PBEsol predicts that (0001) cleavage through a layer of interstitial H in Co in P63/mmc (H areal density 9.56 nm⁻², i.e. 1 per 2 in-plane primitive cells, uncharged cell, interlayer spacing 1.98 Å at the cut) has a tensile stress across the cleavage plane when rigidly opened by 2.2 Å of 3.96 GPa.

r2SCAN gives cleavage fracture on a (111) plane decorated with Cd_Al substitutional defects in Al in Fm-3m (Cd areal density 3.63 nm⁻², i.e. 1 per 4 in-plane primitive cells, uncharged cell, interlayer spacing 2.30 Å at the cut) a tensile stress across the cleavage plane when rigidly opened by 0.25 Å of 9.15 GPa, a tensile stress across the cleavage plane when rigidly opened by 0.45 Å of 11.1 GPa, a tensile stress across the cleavage plane when rigidly opened by 0.65 Å of 10.5 GPa, a tensile stress across the cleavage plane when rigidly opened by 0.9 Å of 8.52 GPa, a tensile stress across the cleavage plane when rigidly opened by 1.4 Å of 5.00 GPa and a tensile stress across the cleavage plane when rigidly opened by 2.2 Å of 2.20 GPa.

r2SCAN+rVV10 gives brittle cleavage parallel to the (0001) crystallographic plane of BN in P63/mmc (layered hexagonal, atomic plane spacing d = 3.26 Å at the cleavage plane, both surfaces BN-terminated) a tensile stress across the cleavage plane when rigidly opened by 1.05 Å of 1.76 GPa, a tensile stress across the cleavage plane when rigidly opened by 1.4 Å of 1.28 GPa, a tensile stress across the cleavage plane when rigidly opened by 1.9 Å of 0.78 GPa, a tensile stress across the cleavage plane when rigidly opened by 2.6 Å of 0.41 GPa and a tensile stress across the cleavage plane when rigidly opened by 3.6 Å of 0.21 GPa.